{"compound": "Ca₃GaO", "space_group": "Pm3̄m", "method": "GGA-PBEsol", "heat of formation [eV per atom]": -1.4}
{"compound": "Ag₃CaMgSc", "space_group": "I4/mmm", "method": "PET-OMAD-S (machine-learned potential)", "heat of formation [eV per atom]": -0.3}
{"compound": "Ba₂Mg₃Si", "space_group": "R3̄m", "method": "mBEEF", "heat of formation [eV per atom]": -0.1}
{"compound": "AuBaGaSr", "space_group": "R3m", "method": "DFT-LDA", "heat of formation [eV per atom]": -0.5}
{"compound": "Ge₈Pb₃Sn", "space_group": "Pmm2", "method": "r²SCAN", "heat of formation [eV per atom]": 0.2}
{"compound": "GeSn4S5", "space_group": "R-3m", "method": "HSE", "heat of formation [eV per atom]": -0.3}
{"compound": "Pt₅SiSn", "space_group": "P4/mmm", "method": "r²SCAN", "heat of formation [eV per atom]": -0.6}
{"compound": "SnO2", "space_group": "Cc", "method": "r²SCAN", "heat of formation [eV per atom]": -1.4, "observed": "SnO2 (tetragonal, P42/mnm): formation enthalpy -581 kJ/mol (293 K)"}
{"compound": "B₂Nb₃", "space_group": "P4/mbm", "method": "GGA-PBEsol", "heat of formation [eV per atom]": -0.7}
{"compound": "AgCsF₆FrGa", "space_group": "F4̄3m", "method": "GGA-PBEsol", "heat of formation [eV per atom]": -2.4}
{"compound": "H₂LuO₂Y", "space_group": "P4̄m2", "method": "MACE-MPA-0 (machine-learned potential)", "heat of formation [eV per atom]": -2.4}
{"compound": "Cl₅Cs₂ISn", "space_group": "I4mm", "method": "GGA-PBEsol", "heat of formation [eV per atom]": -1.5}
{"compound": "AsB₃PSb", "space_group": "P3m1", "method": "GGA-PBEsol", "heat of formation [eV per atom]": 0.1}
{"compound": "BeCdSSe", "space_group": "P4̄m2", "method": "r²SCAN", "heat of formation [eV per atom]": -0.8}
{"compound": "AsMoP", "space_group": "Cmc2₁", "method": "BEEF-vdW", "heat of formation [eV per atom]": -0.4}
{"compound": "CdHgZn2Te4", "space_group": "Cm", "method": "PET-OMat-S (machine-learned potential)", "heat of formation [eV per atom]": -0.4}
{"compound": "ZnAl₂S₄ (zinc thioaluminate)", "space_group": "R3̄m", "method": "DFT-LDA", "heat of formation [eV per atom]": -1.1}
{"compound": "Ba₂Rh₂Zn", "space_group": "Immm", "method": "r²SCAN+D3(BJ)-ATM", "heat of formation [eV per atom]": -0.3}
{"compound": "MoZrCrRu", "space_group": "P4mm", "method": "OFR2", "heat of formation [eV per atom]": -0.1}
{"compound": "AsLaNNi₂", "space_group": "Cmcm", "method": "SOGGA11", "remark": "doubtful: the cell isn't fully relaxed", "heat of formation [eV per atom]": -0.8}
{"compound": "TaNbAg3", "space_group": "Cmcm", "method": "AM05", "remark": "doubtful: it includes the strain energy of another functional's geometry", "heat of formation [eV per atom]": 0.3}
{"compound": "Ge₇Si₉", "space_group": "P3m1", "method": "N12", "heat of formation [eV per atom]": 0.0}
{"compound": "H₂KNa", "space_group": "R3m", "method": "RPA@r²SCAN", "heat of formation [eV per atom]": -0.2}
{"compound": "CsLiMgTe₂", "space_group": "C2/m", "method": "MACE-MPA-0 (machine-learned potential)", "heat of formation [eV per atom]": -1.1}
{"compound": "RuAu3", "space_group": "Cmmm", "method": "TPSS", "heat of formation [eV per atom]": 0.3}
{"compound": "AgNi₅Sn₂", "space_group": "Amm2", "method": "rSCAN", "remark": "doubtful: it includes the strain energy of another functional's geometry", "heat of formation [eV per atom]": 0.0}
{"compound": "Nb₃O₈Se", "space_group": "C2/m", "method": "r²SCAN", "remark": "doubtful: it includes the strain energy of another functional's geometry", "heat of formation [eV per atom]": -1.9}
{"compound": "Ca2PtH4", "space_group": "I4/mmm", "method": "DFT-LDA", "heat of formation [eV per atom]": -0.8}
{"compound": "Cu₃GeZn₂", "space_group": "R3̄m", "method": "SG4", "heat of formation [eV per atom]": 0.0}
{"compound": "Ir₃Se₈", "space_group": "R3̄", "method": "r²SCAN", "heat of formation [eV per atom]": -0.4}
{"compound": "Br₅ClCs₂Sn", "space_group": "I4mm", "method": "GGA-PBEsol", "heat of formation [eV per atom]": -1.4}
{"compound": "C₂Ga₂V₃W", "space_group": "P3m1", "method": "PET-OMat-S (machine-learned potential)", "heat of formation [eV per atom]": -0.4}